Computed values

corundum V₂O₃, (0001) surface, d_slab = 7.1 Å | CHGNet 0.3.0 (machine-learned potential) | specific surface energy 1.0 J/m2
Ta4MnS8 (P63/mmc), neutral Mn-on-Ta antisite (site 2 of 2), 26-atom cell | DFT-PBE | DOS within ~0.4 eV of EF 0.272 states/eV per atom | spin polarization near the Fermi level 33.54 % | total spin moment ms of the cell 8.956 μ_B | maximum local spin moment 3.829 μ_B
Co2NiGe (Fm-3m), (110) surface, 7.9 Å film | DFT-PBEsol | DOS within ~0.2 eV of EF 1.192 states/eV per atom | spin polarization near the Fermi level -48.32 % | maximum local spin moment 1.102 μ_B
HfVO4 (P21/c), (001) surface, 10.2 Å film | DFT-r2SCAN | magnetic moment per atom 0.2 μB per atom
Li2Ag5 (C2/m) | DFT-PBE | average volume per atom 17 A^3/atom
ordered Hf₀.₅Zr₀.₅O₂ (Pc), (010) surface, d_slab = 5.0 Å | SevenNet-l3i5+D3(BJ) (machine-learned potential) | specific surface energy 1.8 J/m2
Nb₃SnSe₅S₃, ultrathin sheet | DFT-PBEsol | work function Φ 5.2 eV
NaLi₇B₄O₁₀ (P1) | DFT-PBE (remark: doubtful: the cell and its end members may not have kept one structure) | Na₄B₂O₅–Li₄B₂O₅ mixing energy (C2/c endmembers as reference) 7.417 meV per atom